DFT results

According to vdW-DF-cx, Ca3Mn2N4 [C2/m] (spins ferromagnetic) has a magnetic moment per atom of 0.11 Bohr magnetons per atom.
At the LDA+U level, Mn3LiO6 [C2/m] shows a magnetic moment per atom of 1.00 Bohr magnetons per atom.
At the MGGAC level, MnAu2F6 [C2/m] shows a magnetic moment per atom of 0.33 Bohr magnetons per atom.
At the GGA-PBEsol level, tricobalt nitride (Co3N) [P6322] ((11-20)-plane biaxial strain: -1%) (remark: doubtful) shows a magnetic moment per atom of 0.61 Bohr magnetons per atom.